We ran DFT-r2SCAN on a substitutional Be impurity at the Zr site in HfZrO4 (hafnium zirconium oxide) in P-1, triclinic (alloy with ordered site occupancies) (remark: this charge state isn't settled) and found that its Bader charge of the Be atom (defect charge +2) is 1.76 e, its Bader charge of the Be atom (defect charge +1) is 1.76 e and its Bader charge of the Be atom (defect charge -2) is 1.76 e.

We ran DFT-r2SCAN on a substitutional Be impurity at the Zr site in orthorhombic ZrPbO3 and found that its Bader charge of the Be atom (defect charge 0) is 1.76 e and its Bader charge of the Be atom (defect charge -2) is 1.76 e.